* B6PAs3Sb2 [P3m1]: PET-OMat-S (machine-learned potential) lowest optical phonon frequency at Γ (imaginary shown as negative) 70.57 1/cm
* trigonal Rb2LiCrH6 [#164]: DFT (PBEsol) lowest optical phonon frequency at Γ (imaginary shown as negative) 54.80 1/cm